Calculated properties

r2SCAN meta-GGA run on Pd₂Si (dipalladium silicide) (#189), vacancy-assisted Cu migration, replacing palladium, with a palladium-site vacancy as its partner finished: Bader atomic charge of copper in the transition-state configuration = 0.08 e, magnetic moment of Cu at the transition state = 0 Bohr magnetons, relaxation volume at the saddle point = -3.8 Å^3, shortest Cu–Si separation in the transition-state geometry = 2.41 angstrom, shortest Cu–Pd separation in the transition-state geometry = 2.69 angstrom
r²SCAN ΔSCF on r²SCAN+rVV10 geometries run on bare Si0.5Ge0.5(100), with buckled dimers (p(2×2)), Si atom (bonded to 2 H and 2 I) of intact adsorbed SiH2I2, coverage 0.82 per nm² (remark: not checked against measurements; one random arrangement of the alloy; at best metastable, as a reacted form is lower) finished: initial-state Si 2p3/2 binding-energy shift vs. Si bound to 2 H and 2 I in SiH₂I₂(g) = 0.80 eV
HISS run on bixbyite yttrium(III) oxide, Al-for-Y substitution (Al_Y), 6-fold O-coordinated Y site, mean distance 2.28 Å, total magnetic moment 0 μB for q = 0 and 1 μB for q = -1 (remark: this method missed its lab check) finished: acceptor level (−/0) above Ev = 6.01 eV, acceptor level (−/0) below Ec = 0.41 eV
HSE06 hybrid DFT run on ordered Hf₀.₅Zr₀.₅O₂ (#7), C-W pair (C_O–W_Hf), polar orthorhombic phase, Hf and Zr in alternate (001) planes, charge +1, spin 1/2, on the O site with 2 Hf and 1 Zr at a mean 2.11 Å, about C1 symmetry, nucleus: Zr with 6 O at 2.03 to 2.26 Å and 1 C at 2.36 Å, 2.36 Å from the atom with the most spin (remark: this charge is never the stable one) finished: ∫(ρ↑ − ρ↓) dV over the atom's Voronoi cell = -0.002 electrons, site-projected net spin of s character (PAW sphere) = -0.001 electrons, atomic d spin population ρd (PAW sphere) = -0.003 electrons
G0W0@ωB97X-D3(BJ)//ωB97X-D3(BJ) run on gaseous Si(CH2Ph)Cl3, name: (benzyl)trichlorosilane finished: binding energy of occupied level 1, counted from the highest, with levels of like energy grouped = 9.0 eV, binding energy of occupied level 2, counted from the highest, with levels of like energy grouped = 9.3 eV, binding energy of occupied level 3, counted from the highest, with levels of like energy grouped = 11.7 eV, binding energy of occupied level 4, counted from the highest, with levels of like energy grouped = 11.7 eV, binding energy of occupied level 5, counted from the highest, with levels of like energy grouped = 12.0 eV, binding energy of occupied level 6, counted from the highest, with levels of like energy grouped = 12.4 eV
RPBE-D3(0) on r²SCAN+rVV10 geometries run on one H2 molecule on free-standing monolayer 1H-MoSe2 with a vacancy of one Mo and three of its Se neighbours (cut from the upper face) (remark: r2SCAN+rVV10 missed its lab check on the few such cases measured; the defect has reconstructed, with an atom moved to another site; one such state, which may not be the lowest) finished: dissociative adsorption energy E_ads,diss, referenced to the gas-phase molecule = -0.265 eV
RPBE on r²SCAN geometries run on an extra Ga atom in amorphous Hf41Si11N48, relaxed from the largest voids, mean over sites (remark: not checked against measurements; a learned potential made the glass) finished: solution energy relative to bulk Ga = 1.10 eV
PBE0-D3(BJ)//ωB97X-D3(BJ) run on the gas-phase ion-pair formation e⁻ + Sb(NMe2)2 → Sb(NMe2)⁻ + NMe2⁺ (rearranged) + e⁻ (remark: not checked against measurements) finished: 0 K thermochemical threshold energy = 6.88 eV
transition-state theory on r²SCAN+rVV10 with PBEsol's prefactor run on hydrogen adatom on palladium (111) (remark: this method missed its lab check on barriers; the slab's magnetism may be an artefact; only a scale, as the barrier is under 3 kT) finished: hop frequency per pathway in the easiest direction at 400 °C = 9.8e+11 s⁻¹
B2GP-PLYP-D3(BJ)//ωB97X-D3(BJ) run on gas-phase dissociative ionization e⁻ + MgH(NEt2) → MgH⁺ + NEt2 + 2 e⁻ (remark: not checked against measurements) finished: 0 K thermochemical threshold energy = 10.04 eV
PBEsol ΔSCF on r²SCAN geometries run on m-hafnium dioxide, Sn-Y pair (Sn_Hf–Y_Hf), charge -1, atom: Y with 7 O at 2.17 to 2.37 Å, part of the defect (remark: such values missed their lab check, which had only other elements) finished: ΔEB(Y 3d) relative to Y_Hf (q = -1) = 0.09 eV
HSE06-D3(BJ)//r²SCAN+rVV10 with a ωB97M-V cluster correction run on (111) surface of silicon with every outermost atom terminated by a single hydrogen atom, etch step (*Si)3Si• + C2F6(g) → (*Si)3SiF + CF3(CF2)(g) (the dangling bond taking F from C2F6), supercell cross-section 1.15 nm² (remark: r2SCAN+rVV10 missed its lab check on barriers; semilocal DFT tends to lower or remove radicals' barriers) finished: Ea (from the adsorbed state) = 1.43 eV, energy of the transition state with respect to the infinitely separated reactants = 1.28 eV, ΔE‡_rev (adsorbed products → TS) = 1.91 eV, overall energy barrier (largest increase from any state to a subsequent one, including desorption) = 1.43 eV
B2GP-PLYP-D3(BJ)//ωB97X-D3(BJ) run on electron-induced ion-pair dissociation of gaseous Fe(CO)₄(N₂) into CO⁺ and Fe(CO)₃(N₂)⁻ (remark: not checked against measurements; the double hybrid and the other functionals disagree; spin-contaminated) finished: 0 K thermochemical threshold energy = 15.64 eV
ωB97M-V//ωB97X-D3(BJ) run on ligand-exchange pathway from SiH₂I₂ + TiCl₄ to SiHClI₂ + TiHCl₃ in the gas phase (remark: not checked against measurements) finished: heat of reaction ΔH at 298 K = 71.6 kJ mol⁻¹, Gibbs free energy of reaction at 100 °C and 1 bar = 63.8 kJ mol⁻¹, Gibbs free energy of reaction at 200 °C and 1 bar = 61.7 kJ mol⁻¹, Gibbs free energy of reaction at 300 °C and 1 bar = 59.6 kJ mol⁻¹, Gibbs free energy of reaction at 400 °C and 1 bar = 57.5 kJ mol⁻¹
DFT (PBEsol) run on IrSi (iridium monosilicide) (#62), MnP structure with b < a < c, under uniaxial tensile stress in the [010] direction finished: true stress at 1% tensile strain = 0.80 GPa, true stress at 2.5% tensile strain = 1.47 GPa, true stress at 5% tensile strain = 2.30 GPa, true stress at 7.5% tensile strain = 3.44 GPa, true stress at 10% tensile strain = 5.10 GPa, true stress at 12.5% tensile strain = 7.22 GPa
r²SCAN with semicore states run on amorphous In-Zn oxide (In:Zn = 2:1), O atom (bonded to 3 In and 1 Zn at 1.99 to 2.23 Å), defect-free, quenched sample 6 (remark: such values missed their lab check; a learned potential made the glass) finished: ¹⁷O C_Q = 3.59 MHz